DFT results

Formula	Case	Functional	Remark	Reaction energy from the separated reactants to the separated products [eV]
non-crystalline SiO2 with 4.1 surface OH groups per square nanometer	reaction Ru(acac)2(CO)2 → Ru(acac)2(CO)* + CO (Ru(acac)2(CO)2 = bis(acetylacetonato)dicarbonylruthenium) at a full inhibitor layer of acetic acid (bound by AcOH + OH* → C2H3O2* + H2O; 3.4 per nm²), lateral cell area: 1.45 nm²	rev-vdW-DF2//r2SCAN+rVV10	not checked against measurements; one patch of a glass that a learned potential made; the separated products may be too high; the slab has a lower form	1.57